{"compound": "ordered Hg0.25Cd0.75Te", "space_group": "I-42m, No. 121", "system": "Ag_i defect", "method": "r²SCAN+rVV10", "remark": "may include the filling of a band", "binding energy of a single interstitial Ag atom [eV]": -1.46}
{"compound": "Ti2S", "space_group": "Pnnm, No. 58", "system": "Ag_i defect", "method": "DFT (r2SCAN)", "remark": "with one S atom pushed out of its site, with the framework broken", "binding energy of a single interstitial Ag atom [eV]": -3.86}
{"compound": "BaZn2Si2O7", "space_group": "Cmcm, No. 63", "system": "Ag_i defect", "method": "DFT (r2SCAN)", "binding energy of a single interstitial Ag atom [eV]": -3.50, "relaxation volume of one Ag interstitial [Å^3]": 11.1, "change in total cell magnetisation on addition of one silver atom [Bohr magnetons]": 0.00}
{"compound": "HfTaC2", "space_group": "R-3m, No. 166", "system": "Ag_i defect", "method": "DFT (r2SCAN)", "remark": "with one C atom pushed out of its site, with the framework broken", "binding energy of a single interstitial Ag atom [eV]": -9.42}